Simulation summary

| Crystal | Space group | Case | Method | Result |
|---|---|---|---|---|
| Y4N3 | R-3m | - | DFT-r2SCAN | phonon-limited resistivity at 300 K along the best direction in r2SCAN, with any correction for spin-orbit coupling 21.46 μΩ cm |
| beta-Ni4Mo | - | - | DFT-r2SCAN | phonon-limited resistivity at 300 K along the best direction in r2SCAN, with any correction for spin-orbit coupling 26.51 μΩ cm |
| monoclinic Ti4LiN5 | C2/m | - | DFT-r2SCAN | phonon-limited resistivity at 300 K along the best direction in r2SCAN, with any correction for spin-orbit coupling 28.96 μΩ cm; product of density and phonon-limited resistivity at 300 K 151.7 μΩ cm g/cm³ |
| Nb2B | I4/m | - | DFT-r2SCAN | phonon-limited resistivity at 300 K along the best direction in r2SCAN, with any correction for spin-orbit coupling 23.59 μΩ cm |
| cubic Laves phase Al2Y | - | - | DFT-r2SCAN | phonon-limited resistivity at 300 K along the best direction in r2SCAN, with any correction for spin-orbit coupling 28.42 μΩ cm |
| D019 AlTi3 | - | - | DFT-r2SCAN | phonon-limited resistivity at 300 K along the best direction in r2SCAN, with any correction for spin-orbit coupling 27.92 μΩ cm |
| Sc2RhGa | Fm-3m | spin-orbit: if heavy | DFT-r2SCAN | phonon-limited resistivity at 300 K along the best direction in r2SCAN, with any correction for spin-orbit coupling 24.63 μΩ cm; ratio of the highest to the lowest resistivity by direction in r2SCAN, with any correction for spin-orbit coupling 1.00; phonon-limited resistivity at 77 K by Ziman's formula in r2SCAN, with any correction for spin-orbit coupling 5.10 μΩ cm; rise of the phonon-limited resistivity with temperature at 300 K in r2SCAN, with any correction for spin-orbit coupling 0.347 % per K; Drude lifetime of the electrons at 300 K in r2SCAN, with any correction for spin-orbit coupling 7.1 fs; plasma energy in r2SCAN 5.29 eV |
| Zr2NbGe2 | P4/mbm | - | DFT-r2SCAN | phonon-limited resistivity at 300 K along the best direction in r2SCAN, with any correction for spin-orbit coupling 17.62 μΩ cm |
| TcSi | P213 | - | DFT-r2SCAN | phonon-limited resistivity at 300 K along the best direction in r2SCAN, with any correction for spin-orbit coupling 67.33 μΩ cm |
| Zr2ZnC | Cmcm | - | DFT-r2SCAN | phonon-limited resistivity at 300 K along the best direction in r2SCAN, with any correction for spin-orbit coupling 25.63 μΩ cm |
| monoclinic Sc5Se5S2 | C2/m | - | DFT-r2SCAN | phonon-limited resistivity at 300 K along the best direction in r2SCAN, with any correction for spin-orbit coupling 48.73 μΩ cm |
| tetragonal In4Ag2Sc | P4/mmm | - | DFT-r2SCAN | phonon-limited resistivity at 300 K along the best direction in r2SCAN, with any correction for spin-orbit coupling 16.03 μΩ cm |
| TiMoTc2 | Fm-3m | - | DFT-r2SCAN | phonon-limited resistivity at 300 K along the best direction in r2SCAN, with any correction for spin-orbit coupling 10.80 μΩ cm |
| cubic YLa3O | Pm-3m | - | DFT-r2SCAN | phonon-limited resistivity at 300 K along the best direction in r2SCAN, with any correction for spin-orbit coupling 37.61 μΩ cm |
| tetragonal In4As3Se | I-42m | - | DFT-r2SCAN | phonon-limited resistivity at 300 K along the best direction in r2SCAN, with any correction for spin-orbit coupling 33.75 μΩ cm |
| monoclinic Sc6SeS5 | C2/m | - | DFT-r2SCAN | phonon-limited resistivity at 300 K along the best direction in r2SCAN, with any correction for spin-orbit coupling 37.55 μΩ cm |
| ZnIn5O8 | F-43m | - | DFT-r2SCAN | phonon-limited resistivity at 300 K along the best direction in r2SCAN, with any correction for spin-orbit coupling 25.77 μΩ cm |
| orthorhombic Zr3BN | Cmcm | - | DFT-r2SCAN | phonon-limited resistivity at 300 K along the best direction in r2SCAN, with any correction for spin-orbit coupling 49.37 μΩ cm |
| BaCd | Pm-3m | - | DFT-r2SCAN | phonon-limited resistivity at 300 K along the best direction in r2SCAN, with any correction for spin-orbit coupling 26.56 μΩ cm |
| Ti3CuO | Cmcm | - | DFT-r2SCAN | phonon-limited resistivity at 300 K along the best direction in r2SCAN, with any correction for spin-orbit coupling 47.16 μΩ cm |
| trigonal TiSc2N3 | P-3m1 | spin-orbit: if heavy | DFT-r2SCAN | phonon-limited resistivity at 300 K along the best direction in r2SCAN, with any correction for spin-orbit coupling 18.54 μΩ cm; ratio of the highest to the lowest resistivity by direction in r2SCAN, with any correction for spin-orbit coupling 2.15; phonon-limited resistivity at 77 K by Ziman's formula 1.25 μΩ cm; rise of the phonon-limited resistivity with temperature at 300 K in r2SCAN, with any correction for spin-orbit coupling 0.478 % per K; Drude lifetime of the electrons at 300 K in r2SCAN, with any correction for spin-orbit coupling 11.2 fs; plasma energy in r2SCAN, with any correction for spin-orbit coupling 4.39 eV |
| rhombohedral Pd8Ca3K | R3m | - | DFT-r2SCAN | phonon-limited resistivity at 300 K along the best direction in r2SCAN, with any correction for spin-orbit coupling 21.07 μΩ cm |
| hexagonal InZnSc | P-62m | spin-orbit: if heavy | DFT-r2SCAN | phonon-limited resistivity at 300 K along the best direction in r2SCAN, with any correction for spin-orbit coupling 42.52 μΩ cm; ratio of the highest to the lowest resistivity by direction in r2SCAN, with any correction for spin-orbit coupling 1.34; phonon-limited resistivity at 77 K by Ziman's formula in r2SCAN, with any correction for spin-orbit coupling 9.08 μΩ cm; rise of the phonon-limited resistivity with temperature at 300 K in r2SCAN, with any correction for spin-orbit coupling 0.350 % per K; Drude lifetime of the electrons at 300 K in r2SCAN, with any correction for spin-orbit coupling 7.1 fs; plasma energy in r2SCAN, with any correction for spin-orbit coupling 3.85 eV |
| YSc4O | Cmcm | - | DFT-r2SCAN | phonon-limited resistivity at 300 K along the best direction in r2SCAN, with any correction for spin-orbit coupling 74.09 μΩ cm |
| orthorhombic AlAg4Ca | Cmmm | - | DFT-r2SCAN | phonon-limited resistivity at 300 K along the best direction in r2SCAN, with any correction for spin-orbit coupling 7.75 μΩ cm |
| tetragonal Ga7PdBa2 | P4mm | spin-orbit: if heavy | DFT-r2SCAN | phonon-limited resistivity at 300 K along the best direction in r2SCAN, with any correction for spin-orbit coupling 24.95 μΩ cm; ratio of the highest to the lowest resistivity by direction in r2SCAN, with any correction for spin-orbit coupling 2.13; phonon-limited resistivity at 77 K by Ziman's formula in r2SCAN, with any correction for spin-orbit coupling 5.89 μΩ cm; rise of the phonon-limited resistivity with temperature at 300 K in r2SCAN, with any correction for spin-orbit coupling 0.348 % per K; Drude lifetime of the electrons at 300 K 8.15 fs; plasma energy in r2SCAN 4.45 eV |
| cubic Pd3YS4 | Pm-3n | - | DFT-r2SCAN | phonon-limited resistivity at 300 K along the best direction in r2SCAN, with any correction for spin-orbit coupling 92.17 μΩ cm |
| hexagonal Rh3Ni2La | P6/mmm | - | DFT-r2SCAN | phonon-limited resistivity at 300 K along the best direction in r2SCAN, with any correction for spin-orbit coupling 24.78 μΩ cm |
| monoclinic Cu4Ba3As4 | C2/m | - | DFT-r2SCAN | phonon-limited resistivity at 300 K along the best direction in r2SCAN, with any correction for spin-orbit coupling 21.47 μΩ cm |
| rhombohedral V2TiC2 | R-3m | spin-orbit: if heavy | DFT-r2SCAN | phonon-limited resistivity at 300 K along the best direction in r2SCAN, with any correction for spin-orbit coupling 16.70 μΩ cm; ratio of the highest to the lowest resistivity by direction in r2SCAN, with any correction for spin-orbit coupling 1.19; phonon-limited resistivity at 77 K by Ziman's formula in r2SCAN, with any correction for spin-orbit coupling 1.05 μΩ cm; rise of the phonon-limited resistivity with temperature at 300 K 0.483 % per K; Drude lifetime of the electrons at 300 K in r2SCAN, with any correction for spin-orbit coupling 25.9 fs; plasma energy in r2SCAN, with any correction for spin-orbit coupling 3.27 eV |
| tetragonal Cd2CuSc | I4/mmm | - | DFT-r2SCAN | phonon-limited resistivity at 300 K along the best direction in r2SCAN, with any correction for spin-orbit coupling 21.47 μΩ cm |
| YZr4Ru5 | P4/mmm | - | DFT-r2SCAN | phonon-limited resistivity at 300 K along the best direction in r2SCAN, with any correction for spin-orbit coupling 5.66 μΩ cm |